Simulation summary

Formula, Space group, Method, Result
La4As2TeS, Imma, r2SCAN+rVV10, minimum La–As interatomic distance 2.99 Å; minimum La–S interatomic distance 3.09 Å; minimum La–Te interatomic distance 3.19 Å
PrYb3S6, P21/m, r2SCAN+rVV10, minimum Yb–S interatomic distance 2.63 Å; minimum Pr–S interatomic distance 2.91 Å